Simulation summary

With vdW-DF2, we obtain for the (001) surface of TiMoSi (Pnma) (4.0 Å film) a work function of 4.3 eV.
Calculations on Mg4Rh2AuCu (R-3m) with HSE06 yield a near-Fermi-level density of states (DOS, window half-width ≈ 0.4 eV) of 0.314 states/eV per atom.
Calculations on a slab cut parallel to the (100) plane of Bi2CsF7 (about 7 Å thick (on the ordered crystal's own axes), with H for the outermost F) with PBEsol yield an electron affinity χ of 3.0 eV.
Calculations on Ga2Cu4ZrSc(11-20) (P-6m2, No. 187) (10.4 Å film) with HSE06 yield a calculated energy gap of 0.0 eV.